Calculated properties

## InP, vacancy-sulfur pair (V_P–S_P), charge +1, spin 1/2, about C1 symmetry, nucleus: S with 3 In at 2.58 to 2.61 Å, part of the defect, 6.27 Å from the atom with the most spin
HSE06 hybrid DFT results
remark: this charge is never the stable one
quadrupole coupling eQVzz/h of ³³S: 8.26 MHz
field-gradient asymmetry η: 0.10
net spin on the atom (in its Voronoi cell): 0.020 electrons
net s spin on the atom (in its PAW sphere): 0.005 electrons
net p spin on the atom (in its PAW sphere): 0.006 electrons